Calculated properties

Q: What does PBEsol give for SrAl₂ZrO₆ (space group #123)?
A: The theoretical Eg^dir is 2.306 eV.

Task: estimate the PW91 result for a sheet of WMoTe₄ (under an in-plane biaxial strain of +2.4%).
Answer: theoretical Eg^dir 0.994 eV

Task: estimate the HSE06@PBE result for AlB₂N₃ (space group #36).
Answer: theoretical Eg^dir 6.119 eV

Task: estimate the PBE result for Hf₂Sn₂S₇Se (space group #8) (uniaxial [001] strain of +1%).
Answer: theoretical Eg^dir 0.224 eV